DFT results

formula  case  functional  on-site force constant of In (in any direction) [eV/Å²]
zincblende zinc selenide  In incorporated on the Zn sublattice (InZn), q = +1  PBEsol  9.0